{"compound": "Ge2SnF8", "space_group": "C2/m, monoclinic", "system": "free-standing 2D crystal, layer number N = 1", "method": "r2SCAN+rVV10", "conduction band minimum below the vacuum level [eV]": 3.3}
{"compound": "(010)-oriented Sn4OF6 surface", "space_group": "P212121, orthorhombic", "system": "10.7 Å slab", "method": "BLYP", "conduction band minimum below the vacuum level [eV]": 2.1}
{"compound": "(100)-oriented In4GaP4As surface", "space_group": "Imm2, orthorhombic", "system": "4.1 Å slab", "method": "hybrid DFT (HSE06)", "conduction band minimum below the vacuum level [eV]": 3.6}
{"compound": "(100)-oriented Cs2PdH4 surface", "space_group": "P42/mnm, tetragonal", "system": "6.1 Å slab", "method": "hybrid DFT (HSE06)", "conduction band minimum below the vacuum level [eV]": 0.8}
{"compound": "(100)-oriented MgLaNO surface", "space_group": "Pca21, orthorhombic", "system": "14.2 Å slab", "method": "AM05", "conduction band minimum below the vacuum level [eV]": 1.6}
{"compound": "(010)-oriented Pb3SSe2 surface", "space_group": "C2/c, monoclinic", "system": "19.2 Å slab", "method": "SCAN+rVV10", "conduction band minimum below the vacuum level [eV]": 4.2}
{"compound": "(110)-oriented PbSn2SSe2 surface", "space_group": "I4/mmm, tetragonal", "system": "14.8 Å slab", "method": "DFT (LDA)", "conduction band minimum below the vacuum level [eV]": 4.0}
{"compound": "ZrSHBr", "space_group": "R3m, rhombohedral", "system": "free-standing 2D crystal, layer number N = 1", "method": "r2SCAN+D3(BJ)", "remark": "doubtful", "conduction band minimum below the vacuum level [eV]": 4.6}
{"compound": "In6TeS2Se3", "space_group": "Cm, monoclinic", "system": "free-standing 2D crystal, thickness of 2 layers", "method": "HSE06+D3(BJ)", "remark": "doubtful", "conduction band minimum below the vacuum level [eV]": 4.1}
{"compound": "(010)-oriented ordered Mg0.5Hg0.5Se surface", "space_group": "Cm, monoclinic", "system": "8.6 Å slab", "method": "HSE03", "conduction band minimum below the vacuum level [eV]": 4.2}
{"compound": "(100)-oriented GaAl3BAs5 surface", "space_group": "Imm2, orthorhombic", "system": "7.7 Å slab", "method": "DFT-PBEsol", "conduction band minimum below the vacuum level [eV]": 4.6}
{"compound": "(11-20)-oriented Ga3AlAs3Sb surface", "space_group": "R3m, rhombohedral", "system": "6.1 Å slab", "method": "HSEsol", "conduction band minimum below the vacuum level [eV]": 4.7}
{"compound": "RbMgCrF6", "space_group": "P312", "system": "(11-20) surface, 10.5 Å film", "method": "PBEsol+U", "conduction band minimum below the vacuum level [eV]": 4.4}
{"compound": "Rb2KCoH6", "space_group": "Fm-3m", "system": "(110) surface, 5.9 Å film", "method": "DFT-PBEsol", "conduction band minimum below the vacuum level [eV]": 1.3}
{"compound": "(110)-oriented post-perovskite CaSnO3 surface", "system": "6.0 Å slab", "method": "hybrid DFT (HSE06)", "conduction band minimum below the vacuum level [eV]": 2.9}
{"compound": "barite (BaSO4)", "system": "(001) facet, 3.6 Å slab", "method": "vdW-DF3-opt2", "conduction band minimum below the vacuum level [eV]": 2.5}
{"compound": "PtS2", "system": "free-standing 2D crystal", "method": "DFT (r2SCAN)", "conduction band minimum below the vacuum level [eV]": 4.6}
{"compound": "LaAt3", "system": "Br on the At site (2-fold site) in a sheet, 1/24 substitution", "method": "DFT (r2SCAN)", "conduction band minimum below the vacuum level [eV]": 3.6}
{"compound": "(11-20)-oriented ordered Mg0.5Hg0.5I surface", "space_group": "R-3m, rhombohedral", "system": "10.2 Å slab", "method": "optPBE-vdW", "conduction band minimum below the vacuum level [eV]": 3.3}
{"compound": "(100)-oriented Cd3Hg2S4Se surface", "space_group": "I-4m2, tetragonal", "system": "4.2 Å slab", "method": "r2SCAN+D3(BJ)", "conduction band minimum below the vacuum level [eV]": 4.0}
{"compound": "(010)-oriented CsTlCu2Cl4 surface", "space_group": "I222, orthorhombic", "system": "7.9 Å slab", "method": "hybrid DFT (HSE06)", "conduction band minimum below the vacuum level [eV]": 2.3}
{"compound": "(010)-oriented ordered Sr0.2Ca0.8O surface", "space_group": "C2/m, monoclinic", "system": "6.8 Å slab", "method": "DFT (LDA)", "conduction band minimum below the vacuum level [eV]": 0.8}
{"compound": "CaCoF4", "space_group": "I41/a", "system": "(001) surface, 8.2 Å film", "method": "DFT (r2SCAN)", "conduction band minimum below the vacuum level [eV]": 3.5}
{"compound": "BeZnSe2", "system": "(010) film, about 8 Å thick ({110} on the underlying cubic axes), with Te for the outermost Se", "method": "LDA+SOC", "conduction band minimum below the vacuum level [eV]": 3.6}